formula  symmetry  theory  result
AlTi2N3  R3m, no. 160  r2SCAN  average volume per atom 9.9 Å³/atom
CoSnNbO6  P-31m, no. 162  r²SCAN+U+rVV10  average volume per atom 10.6 Å³/atom
NiBTe3  I4/mmm, no. 139  r²SCAN+rVV10  ΔE_f 0.22 eV per atom
Nb3N2  P-31m, no. 162  r2SCAN  average volume per atom 12.3 Å³/atom
MgPdV2O6  P1, no. 1  r²SCAN+U  calculated E_gap 1.03 eV
ScIn3Se6  R3m, no. 160  r²SCAN+rVV10  net magnetization 0.00 μB per atom
RuIrSe4  P21/m, no. 11  r²SCAN+rVV10  calculated density 8.82 g cm⁻³; formation energy with respect to competing phases 55 meV per atom; E_coh per atom 4.61 eV per atom; density of states at the Fermi level 0.17 per eV per atom
NbCoP  Pnma, no. 62  r2SCAN  calculated density 7.99 g cm⁻³; formation energy with respect to competing phases -61 meV per atom; E_coh per atom 5.73 eV per atom; density of states at the Fermi level 0.44 per eV per atom